Computed values

1. trigonal TaSnS₂Se₂ [P3̄m1]: rVV10 DOS within ~0.2 eV of EF 0.407 states/eV per atom
2. Zr3NbTi2Ge4 [Amm2], +0.8% biaxial strain in the (100) plane: r2SCAN DOS within ~0.2 eV of EF 0.737 states/eV per atom, strain-induced change in total energy 1.660 meV per atom, average of the two in-plane principal stresses (tension taken as positive) 1.945 GPa